Computed values

MgMnAu2(110) (space group P4/mmm), 11.3 Å thick film by LDA => density of states within about 0.2 eV of the Fermi energy 0.474 states/eV per atom, spin polarization around the Fermi energy -38.20 %, largest atomic spin magnetic moment 3.836 μB
Cu2InSn(001) (space group Pmmn), 21.3 Å thick film by r2SCAN => work function Φ 4.0 eV
Ca2Co3O8 (space group C2/m) by r2SCAN => volume 11 Å3/atom
TaCuAl2 (space group P4/mmm), neutral Al-on-Cu antisite defect, 32-atom cell, chemical potentials of the pure elements by LDA (remark: doubtful: it includes the strain energy of another functional's geometry) => formation energy 0.0 eV
Mg6CuGa2 (space group P-62m), neutral Mg vacancy (13-fold site), 27-atom cell, chemical potentials of the pure elements by optB86b-vdW (remark: doubtful: it includes the strain energy of another functional's geometry) => formation energy 0.8 eV
Fe3Ga, thin (10-10)-oriented layer, thickness ≈ 13 Å, Co substituted for the outermost Fe by HSEsol (remark: doubtful) => work function Φ 4.9 eV
TiV13Co2 (space group Cm), far pair by r2SCAN => density of states within about 0.4 eV of the Fermi energy 1.251 states/eV per atom
Ti2NiAl(100) (space group I4/mmm), 10.3 Å thick film by HSE06 (remark: doubtful: it includes the strain energy of another functional's geometry) => E_surf 1.9 J/m2
Sr2PtIn6(0001) (space group P-3m1), 12.6 Å thick film by PBEsol => E_surf 0.8 J/m2
LaOH(11-20) (space group R-3m), 4.0 Å thick film by PBEsol => electron affinity (EA) 1.3 eV
Ag2Te2Se (space group C2/m), (100) surface, 6.9 Å film by mBEEF (remark: doubtful: it includes the strain energy of another functional's geometry) => E_surf 0.3 J/m2
WMo3Se4Te4 (space group Cm), two-dimensional crystal, 2-layer-thick film by PET-OMat-S+D3(BJ) (machine-learned potential) => cleavage energy E_cl 0.6 J/m2